## (112̄0)-oriented TiSiC₂ surface (space group R3m), 9.5 Å film
PBEsol results
calculated smallest direct gap: 0.970 eV